Crystal	Symmetry	Functional	Remark	net spin moment [μB per atom]
monoclinic K<sub>5</sub>Sr<sub>3</sub>Nb<sub>4</sub>Mo<sub>4</sub>O<sub>24</sub>	C2	r²SCAN	the magnetic order is undecided	0.03
Hg2SnS4	P-42m	r2SCAN+rVV10	-	0.00
post-aragonite CaCO<sub>3</sub>	-	r²SCAN	-	0.00
orthorhombic YGe<sub>3</sub>N<sub>5</sub>	Pna2<sub>1</sub>	r²SCAN	-	0.00